First-principles data

According to r2SCAN, RuIr2Zn9 [P63/mmc] has a volume of 13.6 Å3/atom.
According to r²SCAN+rVV10, BeZnSi$_{2}$P$_{4}$ [I$\bar{4}$] has a G of 67 GPa and an elastic modulus of 164 GPa.
According to r²SCAN+rVV10, KNa(HNO$_{3}$)$_{4}$(NO$_{3}$)$_{2}$ [P1] has a volume of 11.3 Å3/atom.
At the r²SCAN+rVV10 level, Bi$_{3}$SbS$_{6}$ [P2$_{1}$/m] shows a computed smallest direct band-gap energy E$_{g}$,dir of 1.31 eV.
At the r²SCAN+rVV10 level, LiLa$_{3}$SnTe$_{3}$ [P2$_{1}$/m] shows a volume of 33.3 Å3/atom.
According to r²SCAN+U, perovskite CdVO$_{3}$ (element: O) has an E$_{f}$(V_O) at the surface of 3.71 eV.
According to r²SCAN+rVV10, Zn15Ge [P-6m2] has a heat of formation of 0.05 eV/atom.
At the r2SCAN level, RbSnP [P6$_{3}$mc] shows a net magnetization of 0.00 μB per atom.
According to r2SCAN, BiCu3S3 [P212121] has a net magnetization of 0.00 μB per atom.
At the r²SCAN+rVV10 level, Hg$_{3}$(BF$_{4}$)AsS [P3m1] shows a computed smallest direct band-gap energy E$_{g}$,dir of 3.15 eV.
According to RPBE, the (0001) surface of Ni3Pb2Sn [P-3m1] (slab: large) (remark: relaxed again to a volume 9% larger than its try's) has a DFT (RPBE) adsorption energy for H* of 0.07 eV.
At the HSE06 level, Mg4InSbTe4 [P21] shows a heat of formation of -0.83 eV/atom.
At the r2SCAN level, ZnBe$_{3}$Te$_{4}$ [Pmn2$_{1}$] shows a G of 37 GPa and an elastic modulus of 91 GPa.
According to r2SCAN, Na$_{5}$CuP$_{2}$ [P6$_{3}$/mmc] has a computed VBM–CBM gap of 1.02 eV.
According to r2SCAN, a (110)-oriented surface of ZnBeS$_{2}$ [F$\bar{4}$3m] has a specific surface energy of 0.53 J/m².
According to r2SCAN, CrHf$_{2}$N$_{4}$ [Pnma] has a G of 120 GPa and an elastic modulus of 310 GPa.
At the r²SCAN+rVV10 level, Cu$_{4}$Sn$_{3}$Sb [P6$_{3}$/mmc] shows a heat of formation of 0.00 eV/atom.
According to r2SCAN, LiTmZrSe4 [P4122] has a heat of formation of -1.79 eV/atom.
According to r²SCAN+rVV10, a (10$\bar{3}$)-oriented surface of Ge$_{2}$NbOF$_{7}$ [Pc] has a specific surface energy of 0.26 J/m².
At the HSE06+D3 level, ScAlTeS2 [P-3m1] shows a computed smallest direct band-gap energy E$_{g}$,dir of 3.06 eV, a computed band-gap energy (incl. SOC) of 2.50 eV, a ρ$_{calc}$ of 3.65 g/cc and an energy relative to competing phases of 86 meV atom⁻¹.
At the G0W0 with spin-orbit coupling level, SbTe$_{2}$F$_{6}$ [P$\bar{1}$] shows a computed VBM–CBM gap of 2.29 eV.
According to r2SCAN, a (201)-oriented surface of tetragonal Pt$_{3}$Al [P4/mbm] has a specific surface energy of 2.01 J/m².
According to r²SCAN+rVV10, In2AsO4I [P-1] has a ρ$_{calc}$ of 5.41 g/cc, an energy relative to competing phases of 26 meV atom⁻¹ and an energy of cohesion of 4.14 eV/atom.
At the r²SCAN+rVV10 level, GaCr$_{3}$Te$_{8}$ [R$\bar{3}$m] shows a ρ$_{calc}$ of 6.23 g/cc, an energy of cohesion of 3.13 eV/atom and a DOS at the Fermi level of 0.392 per eV per atom.
At the r2SCAN level, BaPdS [I4/mmm] shows a volume of 28.9 Å3/atom.
At the r2SCAN level, K$_{4}$Bi$_{3}$SbO$_{12}$ [R3] shows a bulk modulus B$_{0}$ of 70 GPa.
At the r2SCAN level, PbSn$_{2}$O$_{4}$ [P4$_{2}$/mbc] shows a heat of formation of -1.18 eV/atom.
At the band alignment in G0W0 (on r²SCAN's bands) level, a (103)-oriented surface of Sr$_{2}$SF$_{2}$ [I4/mmm] shows an IP (G0W0, most stable surface) of 5.52 eV and an EA (G0W0, most stable surface) of -0.42 eV.
At the r²SCAN+U level, TaMoO$_{5}$ [C2/m] shows a ρ$_{calc}$ of 6.15 g/cc and an energy relative to competing phases of 45 meV atom⁻¹.
At the HSE06+D3 level, MgCdTe$_{2}$ [I$\bar{4}$2d] shows a heat of formation of -0.72 eV/atom.
At the r²SCAN+rVV10 level, Ag$_{2}$Ga$_{2}$SeS$_{3}$ [C2] shows a volume of 22.0 Å3/atom.
At the r²SCAN+U level, Bi$_{23}$Cu$_{8}$CmO$_{48}$ [C2] shows a G of 29 GPa and an elastic modulus of 72 GPa.